First-principles data

| Formula | Symmetry | System | Theory | Remark | Result |
|---|---|---|---|---|---|
| a-InGaZnO<sub>4</sub> (cooling rate 3 K/ps) | - | O atom (bonded to 3 In and 1 Ga at 1.87 to 2.40 Å), pristine structure from quench run 1 | r²SCAN with semicore states | such values missed their lab check; a learned potential made the glass; the sign means little, as η is near 1 | nuclear quadrupole coupling constant C_Q of ¹⁷O 2.10 MHz |
| monoclinic hafnium(IV) oxide | P2<sub>1</sub>/c | silver at the hafnium position (AgHf), total spin moment of 1 μB in the 0 charge state and 0 μB in the -1 charge state | HISS | one charge is never the lowest (negative U); the host also self-traps holes; such values missed their lab check | vertical PL energy, valence band hole captured by the defect at q = -1 0.22 eV; vertical optical ionization energy, hole to the valence band, initial charge state 0 3.21 eV |
| OH-terminated amorphous SiO<sub>2</sub> (4.1 OH nm⁻²) | - | reaction [C5H9O2]* + Ru(tmm)(CO)3 → [C5H9O2]Ru(tmm)(CO)2* + CO (Ru(tmm)(CO)3 = tricarbonyl(trimethylenemethane)ruthenium) at a full inhibitor layer of pivalic acid (bound by tBuCOOH + OH* → C5H9O2* + H2O; 2.8 per nm²), less one molecule per cell,, supercell area of 1.45 nm² | rev-vdW-DF2//r²SCAN+rVV10 | not checked against measurements; an unconfirmed saddle; one patch of a glass that a learned potential made; the slab has a lower form | E<sub>TS</sub> − E(separated reactants) 1.16 eV; activation barrier from the adsorbed state 1.80 eV |
| Si(111) covered by 1 ML F (one per top Si atom) | - | etch step (*Si)3SiF + H2O(g) + H2O(g) → (*Si)3Si(OH) + HF(g) + H2O(g) (H2O replacing F, with a second H2O as the proton's relay), cell area 1.15 nm² | transition-state theory on ωB97M-V//r²SCAN+rVV10 with a CCSD(T) cluster correction | r2SCAN+rVV10 missed its lab check on barriers; the products lie above the transition state | base-10 logarithm of the forward rate constant in s⁻¹ at 25 °C, with the adsorbed state as the initial state 8.0; base-10 logarithm of the forward rate constant in s⁻¹ at 250 °C, with the adsorbed state as the initial state 10.1; base-10 logarithm of the forward rate constant in s⁻¹ at 600 °C, with the adsorbed state as the initial state 11.2 |
| the reaction HCOOH* → HCOO* + H* on Ru(0001) precovered with 9.8 CO per nm² | - | 1.02 nm² cell | optB88-vdW//rev-vdW-DF2 | the same calculation in rev-vdW-DF2 missed its lab check on clean surfaces' barriers; any barrier to entering the layer is left out | transition-state energy referenced to the vapor-phase reactant -0.43 eV |